Calculated properties

a bilayer of WSSe (S-W-Se from the bottom) on WSSe (Se-W-S from the bottom) in AbA BcB stacking, at -2% biaxial strain, sites lettered from the bottom, anions in capitals by r2SCAN+rVV10 (remark: not checked against measurements) => electron transfer from the lower layer to the upper 1.78 ×10¹² cm⁻²
layered hexagonal (held flat) AlN with Y on 33.3% of the cation sites, clamped to the wurtzite phase's (0001) plane at 0% biaxial strain, one quasi-random Al32Y16N48 cell by r2SCAN+rVV10 (remark: not checked against measurements) => energy relative to the wurtzite film 334.6 meV per formula unit
cubic yttria, diffusion of interstitial Au, path: the lowest for long-range travel, charge -1 by DFT-PBEsol (remark: a rival form or path lies close; not checked against measurements) => migration volume (positive if pressure raises the barrier) -2.6 Å³, slope of the migration barrier with tensile biaxial strain in the (001) plane (minimum over orientations) -40 meV/%, slope of the migration barrier with tensile biaxial strain in the (001) plane (maximum over orientations) 139 meV/%, slope of the migration barrier with tensile strain under uniaxial stress along [110] (minimum over orientations) -64 meV/%, slope of the migration barrier with tensile strain under uniaxial stress along [110] (maximum over orientations) 85 meV/%
reaction Ru(dmbd)(CO)3* → Ru(dmbd)(CO)2* + CO* on Al/Ru-terminated RuAl(110), dmbd: 2,3-dimethylbutadiene by rev-vdW-DF2 (remark: this method missed its lab check) => activation barrier from the adsorbed reactant 0.06 eV, energy of the transition state relative to the gas-phase reactant -2.98 eV
fluorinated anatase TiO2(101), with 10.3 F per nm², reaction Ti* + 4 F* + 3 HCOOH(g) → Ti vacancy + TiF(HCOO)3(g) + 3 HF(g) at a top Ti atom (originally bonded to 4 O and 2 F), 1.16 nm² cell by ωB97M-V//r2SCAN+rVV10 (remark: r2SCAN+rVV10 missed its lab check on which materials etch) => overall reaction energy per atom removed 4.68 eV
reaction Zr(CH3CH(CH2)CH3)Br3* + H* → ZrBr3* + CH3CH(CH3)CH3* on Al-terminated D023-ZrAl3(110) by rev-vdW-DF2 (remark: this method puts whole depositions too far uphill) => reaction energy (each species adsorbed separately) 0.12 eV
the aqueous cleavage of the Si-F bond of Si(OH)3-F by water, 1 further explicit water, in pure water, associative path by ωB97M-V/C-PCM//B3LYP-D4 (remark: this method missed its lab check) => Gibbs energy of the reactant complex relative to the separated reactants (25 °C) 8.7 kJ/mol, Gibbs energy of the intermediate relative to the separated reactants (adduct, 25 °C) 37.4 kJ/mol, Gibbs energy of the second transition state relative to the separated reactants (Si-F breaks and 2 H transfers, 25 °C) 102.7 kJ/mol, Gibbs energy of the product complex relative to the separated reactants (25 °C) 36.9 kJ/mol
clean C54 TiSi2(001) surface, C atom (bonded to N and 3 C; one of 2 alike) of intact adsorbed SiH2(NHtBu)2, adsorption density 0.64 nm⁻² by r2SCAN ΔSCF on r2SCAN+rVV10 geometries (remark: its lab check passed, but had no case like this; the thin slab distorts; the surface is metastable, as it has a lower form; at best metastable, as a reacted form is lower; the hole is probably overscreened in this small cell) => core-level C 1s binding energy (from the Fermi level, calibrated to one measured line) 286.89 eV
F⁻ attack on a Ge(OGeH3)2(OH)-OGeH3 cluster representing GeO2 with Ge–O bond rupture in aqueous medium, plus 3 explicit H2O, etchant conc. 1 M, proceeding associatively by r2SCAN-D4/SMD//B3LYP-D4 (remark: this method missed its lab check) => Gibbs energy barrier at 25 °C (largest rise from the reactants or any minimum reached first) 62.7 kJ/mol, log10 of the Eyring rate per bond in s⁻¹ (25 °C, 1 mol/L of etchant) 1.8
C on Al's site near the interface of amorphous Al2O3 on amorphous InGaZnO4, 0.1 Å into the amorphous Al2O3 from interface 2, at a site bonded to 4 O by DFT-r2SCAN (remark: one site in one model; shallow levels aren't counted; includes a wider rearrangement of the stack) => stable charge across the gap of amorphous InGaZnO4 1 e
interstitial O near the SiO2/Si(110) interface, Δz = 1.7 Å into Si from interface 1, 2 Si bonded in the 0 state, 2 Si in the -2 state by HISS (remark: one site in one model; shallow levels aren't counted; the defect moves or rebonds away from this site) => stable charge across the gap of Si 0.00 e
zinc-blende Si0.5Ge0.5, Ga_{Si}-V_{Ge} complex, ordered compound, not a random alloy, M_tot(q = +1) = 0 μB, M_tot(q = 0) = 1 μB by DD-r2SCAN (remark: the same atoms are lower as another defect; such values missed their lab check) => vertical emission energy if radiative (electron capture at charge +1) 0.93 eV, vertical photoionization energy (hole release from charge +1) 0.17 eV